First-principles data

Q: What does DFT-PBE give for a neutral silicon-on-germanium antisite (next to 1 Ge and 3 Si) in SiGe (Amm2, #38) (32-atom supercell under -1.2% (100) biaxial strain ({110} of the parent cubic lattice))?
A: The mean outward shift of the defect site's first shell of neighbours is -0.042 Å and the largest shift of a host atom is 0.044 Å.